crystal & space group & case & theory & remark & result \\
\hline
CH$_{2}$C(CH)N adsorbate on Mo(111) & - & - & optB88-vdW//rev-vdW-DF2 & the same calculation in rev-vdW-DF2 missed its lab check & energy of formation from CH$_{4}$(g), NH$_{3}$(g) and H$_{2}$(g) 1.93 eV \\
gaseous TiCl3(NC4H8) & - & name: trichloro(pyrrolidino)titanium & r2SCAN-D4//ωB97X-D3(BJ) & not checked against measurements; the ion is at best metastable & IE_ad 8.20 eV \\
an adlayer of atomic C on Sc/Si-terminated ScSi(010) (axes c < a < b) & - & 1.16 nm² cell & rev-vdW-DF2 & the surface itself rearranges; lies above a mixture of thinner and denser layers in rev-vdW-DF2 & φ (coverage 6.9 nm⁻²) 3.74 eV; q$_{Bader}$ per adsorbate (average, 6.9 nm⁻²) -2.22 e; φ (coverage 8.6 nm⁻²) 3.44 eV; q$_{Bader}$ per adsorbate (average, 8.6 nm⁻²) -2.30 e \\
amorphous InGaZnO4 & - & O atom (bonded to 1 In, 2 Ga and 1 Zn; 3.70 Å from the defect) at an O vacancy (charge +2; the missing O was bonded to 2 In and 2 Zn; nearest metals Zn at 2.2 Å, In at 2.3 Å, In at 2.4 Å, Zn at 2.5 Å and Zn at 3.4 Å) & LAK on r2SCAN geometries & such values missed their lab check; a learned potential made the glass & C_Q (e²qQ/h) of ¹⁷O 2.95 MHz \\
the gas-phase dissociative ionization e⁻ + SiMe2(OSiMe3)2 → (CH3)2SiOSi(CH3)2OSi(CH3)3 + CH3⁺ + 2 e⁻ & - & parent molecule: octamethyltrisiloxane & B2GP-PLYP-D3(BJ)//ωB97X-D3(BJ) & not checked against measurements & thermodynamic threshold (T = 0 K) 13.69 eV \\
nickel silicide (Ni$_{2}$Si) & Pnma & H trapped at a vacancy of Ni, lowest-energy Ni site, H coordinated by 2 Ni and 1 Si, vacancy formation energy included, H referenced to H$_{2}$ gas and Ni to the pure element & PBEsol on rescaled r2SCAN geometries & not checked against measurements & solution energy E$_{sol}$ excluding zero-point energy 1.71 eV; solution energy including r2SCAN zero-point energy 1.76 eV \\
CaSi & Cmcm & randomly placed Ca vacancies, 6.2 per 100 lattice sites, or 12% of the Ca sites & r2SCAN on PBEsol geometries & - & Fermi-level DOS per atom 0.24 states/(eV atom) \\
vacancy of S in free-standing monolayer WS2 (2H) under 2% biaxial compression & - & - & r2SCAN+rVV10 & not checked against measurements & neutral formation energy referenced to α-S 2.69 eV; E$_{form}$ of the neutral defect, W-rich 1.44 eV; E$_{form}$ of the neutral defect, S-rich 2.69 eV \\
bare HfO$_{2}$(001) (monoclinic, rearranged, 2.8 HCl adsorbed per nm²) & - & surface unit cell of 1.05 nm² & HSE06//r2SCAN+rVV10 & - & shift of the vacuum level from the unmodified surface, relative to the potential deep in the slab 0.09 eV \\
gaseous MoCl5(NCO) & - & name: pentachloro(isocyanato)molybdenum & ωB97M-V//ωB97X-D3(BJ) & - & contribution of molybdenum 4d atomic orbitals to the molecular orbital holding the excess electron in the relaxed anion 60 %; contribution of chlorine 3p atomic orbitals to the molecular orbital holding the excess electron in the relaxed anion 37 %; excess-electron orbital RMS radius (optimised anion) 1.8 Å \\
P63mc 4H-SiC with 2.78% In occupancy of the Si sublattice (1.3×10²¹ cm⁻³) & - & neutral dopants periodically arranged on hexagonal sites (4 C neighbors, symmetry 3m), undoped lattice constants from r2SCAN, SOC omitted & r2SCAN & not checked against measurements; another form is close in energy, and other methods may prefer it; its carriers are neither clearly free nor bound & doping-induced conduction band edge shift (aligned at the host cores) 0.086 eV; Bloch spectral weight of the CB edge 97 %; projection of the CBM state onto In 1.5 %; CBM spin splitting (minority − majority) 0.011 eV \\
amorphous phase of Al$_{3}$O$_{3}$N & - & reaction Al-O + H2O → Al-OH + H-O of one molecule with one Al-O bond, cleavage of one 1.74 Å bond selected for a low-lying TS, attacked Al coordinated to 3 O and 1 N, departing O to 3 Al at 117° and 126° relative to the cleaved bond & r2SCAN+rVV10 & a learned potential made the glass; the attacked bond doesn't fully break & computed Γ-point band gap of the cell at the transition state 4.01 eV; computed supercell band gap at Γ in the product state 3.97 eV \\
a-In-Ga-Zn-O (In:Ga:Zn = 1:3:6) containing an O_i defect & - & site with a peroxide configuration at q = 0, O–Ga and O–Zn bonds of 1.88 and 2.04 Å on one O and 1.99 and 2.00 Å on the other, respectively & HISS & a learned potential made the glass; not checked against measurements, and a related check on crystals missed; a single hole may be bound too weakly; one site in one model; a lower form of another sort isn't counted & (0/−) charge transition level below the CBM 0.64 eV; (−/2−) charge transition level below the CBM 2.16 eV; (0/−) charge transition level above the VBM 2.88 eV; (−/2−) charge transition level above the VBM 1.36 eV \\
reaction Ru(EtCp)(dmpd)* → Ru(cyclo[C(CHCH3)CHCHCHCH])(dmpd)* + H* on Ru(0001) precovered with 7.5 O per nm² & - & 1.59 nm² cell, dmpd: 2,4-dimethylpentadienyl & harmonic transition-state theory on r2SCAN+rVV10//rev-vdW-DF2 & the same calculation in rev-vdW-DF2 missed its lab check on clean surfaces' barriers; the barrier may be too high, as the path starts above the reactants' lowest state; may be too fast, as any rise to the separated fragments isn't counted & log10 of the rate constant of the forward reaction in s⁻¹ at 200 °C 3.9; log10 of the rate constant of the forward reaction in s⁻¹ at 300 °C 5.5; log10 of the rate constant of the forward reaction in s⁻¹ at 400 °C 6.6 \\
HCl adsorbed on β-Si3N4(0001) with 6.0 NH2 and 6.0 NH per nm² & - & coverage 0.67 per nm², intact & CCSD(T)-corrected RPA+rSE//r2SCAN+rVV10 & not checked against measurements; at best metastable, as a reacted form is lower in r2SCAN+rVV10 & adsorption energy (negative if bound) -0.13 eV \\
tungsten silicide (WSi$_{2}$) & I4/mmm & randomly placed C atoms on Si sites, 9% of Si sites, equivalent to 5.8 per 100 total lattice sites, no thermal vibrations, isotropic average & PBEsol + Kubo-Greenwood & not checked against measurements; over 15% unsure, as the sampled cells differ; the extrapolation to zero broadening is over 20% unsure; the host has few or slow carriers, so it may be off severalfold; many defects may have changed form on relaxing; some light atoms bonded to each other & residual resistivity ρ$_{0}$ 77.8 uOhm cm; ratio of residual resistivity ρ$_{0}$ to defect content 13 μΩ cm per % of sites \\
zincblende InSb & - & Si replacing Sb ($\mathrm{Si_{Sb}}$) & DD-RSH-CAM & this method missed its lab check & most positive thermodynamically stable charge state 0.00 e; lowest stable defect charge state -1 e \\
gaseous LaHEt2 & - & name: diethylhydridolanthanum & ωB97X-D3(BJ) & - & Hirshfeld charge q(La) 0.75 e; Hirshfeld net atomic charge of the lone H substituent at the central La -0.30 e; sum of Hirshfeld atomic charges within each ethyl group -0.22 e \\
amorphous TiO$_{2}$ surface with an OH density of 4.1 nm⁻² & - & MoO2Cl2 adsorbed on a full inhibitor layer of aniline (bound by aniline + OH* → C6H6N* + H2O; 2.7 per nm²), less one molecule per cell,, surface cell area 1.46 nm², p = 10 Pa & transition-state theory on r2SCAN+rVV10 & not checked against measurements; one patch of a glass that a learned potential made; with estimated vibrations & log10(θ) at adsorption-desorption equilibrium for the intact molecule, 400 °C, reactions ignored -3.0 \\
wurtzite AlN & - & native N interstitial adjacent to a H interstitial defect ($\mathrm{N_{i}}$–$\mathrm{H_{i}}$), charge 0, atom: N with 4 Al at 1.84 to 1.89 Å, 2.5 Å from the defect & PBEsol ΔSCF on r2SCAN geometries & such values missed their lab check & change in nitrogen 1s binding energy from its perfect-crystal value -0.31 eV \\
insertion Al(CH$_{3}$)$_{3}$(g) + SiH$_{2}$(g) → Al(SiH$_{2}$CH$_{3}$)(CH$_{3}$)$_{2}$(g) & - & - & r2SCAN-D4//ωB97X-D3(BJ) & - & ΔH$_{r}$(T = 298 K) -240.7 kJ/mol \\
CF$_{3}$C(O)CO adsorbate on Rh(211) & - & - & RPBE//rev-vdW-DF2 & the same calculation in rev-vdW-DF2 missed its lab check & formation energy relative to H$_{2}$O(g), CH$_{4}$(g), HF(g) and H$_{2}$(g) 7.17 eV \\
amorphous In-Ga-Zn oxide (In:Ga:Zn = 4:1:1) & - & H atom (of a hydroxyl; nearest O at 0.972 and 2.37 Å; its O has Ga at 1.96 Å (which has 4 O), In at 2.28 Å (5 O), In at 2.35 Å (5 O)) at interstitial H (charge +1; as a hydroxyl; nearest metals Ga at 2.4 Å, In at 2.7 Å, In at 2.7 Å, Ga at 2.9 Å and Ga at 3.1 Å) & r2SCAN & such values missed their lab check, which had only other elements; a learned potential made the glass & ²H quadrupolar coupling constant (C_Q) 0.283 MHz; asymmetry parameter of the nuclear quadrupole interaction 0.05 \\
4H-SiC & P63mc & interstitial H next to interstitial H, 4H polytype, charge -1, spin 1/2, about C1 symmetry, nucleus: C with 4 Si at 1.88 to 1.95 Å and 1 H at 2.10 Å, 2.1 Å from the atom with the most spin & r2SCAN on HSE06 geometries & this charge is never the stable one & local spin population from Voronoi analysis 0.038 electrons \\